First-principles data

According to r2SCAN, the (10-10) surface plane of PbSb2O6-type SrSb2O6 (terminated by a half-occupied layer of SrO2 over Sb, from the bulk band edges) has an ionization potential of 7.07 eV.
According to r²SCAN with HSE06 band edges, Mg on Si's site in Cu2MgSiSe4 [Pmn21] (in the growth that favours it most) has a formation energy ΔEf with the Fermi level at the center of the bandgap of 1.12 eV.